When V4Ni2Pd (space group Cmmm, orthorhombic) is calculated with mBEEF (remark: doubtful: it includes the strain energy of another functional's geometry), the mixing energy relative to V4Ni3 and V4Pd3 in the P6/mmm structure is 1.178 meV/atom.
We ran mBEEF on V4NiPd2 (space group Cmmm, orthorhombic) (remark: doubtful: it includes the strain energy of another functional's geometry) and found that its mixing energy relative to V4Ni3 and V4Pd3 in the P6/mmm structure is -3.222 meV/atom.